DFT results

Nd2O2S (01-11) [P-3m1] on SnO (001) [P4/nmm] was studied in r2SCAN+rVV10, where its work of separation equals 0.444 J/m², its shortest interfacial contact distance equals 3.25 Å and its interface dipole (ID) equals 0.136 eV.
I-4 Zr3Te(110) on F-43m AlAs(110) was studied in r2SCAN+rVV10 (remark: this method failed a lab check: work of separation), where its work of separation equals 3.06 J/m².
TmOI (001) [P4/nmm] on Bi2O2Se (101) [I4/mmm] was studied in r2SCAN+rVV10, where its work of separation equals 0.270 J/m², its shortest interfacial contact distance equals 3.48 Å and its interface dipole (ID) equals -0.103 eV.
TiN (100) [Fm-3m] on NdOCl (001) [P4/nmm] was studied in r2SCAN+rVV10 (remark: this method failed a lab check: work of separation), where its work of separation equals 0.366 J/m².
LaOCl (001) [P4/nmm] on PrOI (001) [P4/nmm], coincidence cell 2 was studied in r2SCAN+rVV10, where its work of separation equals 0.174 J/m², its shortest interfacial contact distance equals 3.55 Å and its interface dipole (ID) equals 0.130 eV.
HfC (100) [Fm-3m] on Lu (10-11) [P6_3/mmc] was studied in r2SCAN+rVV10, where its work of separation equals 3.01 J/m², its shortest interfacial contact distance equals 2.35 Å and its CPD equals 0.811 eV.
CuInS2 (101) [I-42d] on WS2 (0001) [P6_3/mmc] was studied in r2SCAN+rVV10, where its work of separation equals 0.214 J/m², its shortest interfacial contact distance equals 2.35 Å and its interface dipole (ID) equals 0.499 eV.
Within r2SCAN+rVV10, P63/mmc Ti(10-11) on F-43m AlAs(110) (remark: this method failed a lab check: work of separation) is found to have a work of separation of 2.55 J/m².
Within r2SCAN+rVV10, TiSi2 (001) [Fddd] on Ag2BaGeS4 (110) [I-42m] (remark: this method failed a lab check: work of separation) is found to have a work of separation of 1.25 J/m².
Within r2SCAN+rVV10, LiBr (100) [Fm-3m] on Cu2GeSe3 (010) [Cc], coincidence cell 2 is found to have a work of separation of 0.283 J/m², a shortest interfacial contact distance of 2.61 Å and an interface dipole (ID) of -0.627 eV.
MgO (100) [Fm-3m] on ZnSe (100) [F-43m], coincidence cell 2 was studied in r2SCAN+rVV10, where its work of separation equals 0.698 J/m², its shortest interfacial contact distance equals 2.04 Å and its interface dipole (ID) equals -1.65 eV.
YF3 (010) [Pnma] on SrSe (100) [Fm-3m] was studied in r2SCAN+rVV10, where its work of separation equals 0.519 J/m², its shortest interfacial contact distance equals 2.47 Å and its interface dipole (ID) equals 0.106 eV.